Simulation summary

| formula | space group | method | total magnetic moment per atom [μ_B/atom] |
|---|---|---|---|
| CuVO3 | R3c | r2SCAN+U | 0.00 |